Simulation summary

r2SCAN predicts that La4CuGaAs2F2 (space group P-6m2) has a surface energy γ of the lowest-energy face in its most stable termination of 0.64 J/m^2 and a work function of the most stable termination of the lowest-energy surface of 1.78 eV.

r2SCAN predicts that MnMoNbZr3Ge3 (space group Pmn21) has a density of 7.58 g/cm3, an energy relative to competing phases of 46 meV atom⁻¹, a cohesive energy of the solid of 5.56 eV per atom and a N(EF) of 0.44 per eV per atom.

r2SCAN gives Be2GeCN4 (space group I-4) a net spin moment of 0.00 μB per atom.

PBEsol predicts that IrTe2 (space group P-3m1) has a G of 29 GPa and a Young's modulus of 76 GPa.

r2SCAN gives the W2N(0001) surface (space group P63/mmc) an E_surf of 2.47 J/m^2.

r2SCAN gives ZnMg3O4 (space group Pmn21) a G of 48 GPa and a Young's modulus of 128 GPa.

r²SCAN+rVV10 gives Ta10Te5Se13 (space group Cm) a compression modulus of 64 GPa.

HSE06 predicts that GaO2H2F (space group P-1) has a calculated Eg (direct) of 6.03 eV.

HSE06 gives Zn15Pb2Ge13Si2As32 (space group P-4) a V/N of 23.5 Å3/atom.

DD-RSH-CAM with spin-orbit coupling gives Ti2LaNaO6 (space group R32) a calculated DD-RSH-CAM minimum direct gap minus fundamental gap of 0.09 eV.

r2SCAN predicts that KOH (space group Cmcm) has a net spin moment of 0.00 μB per atom.

r2SCAN predicts that Pt4Ru (space group R-3m) has a G of 70 GPa and a Young's modulus of 195 GPa.